DFT results

PBEsol+U gives Sr₃Au₂Fe₂O₅Se₂ (I4/mmm, tetragonal) a net magnetization of 0.71 μ_B/atom.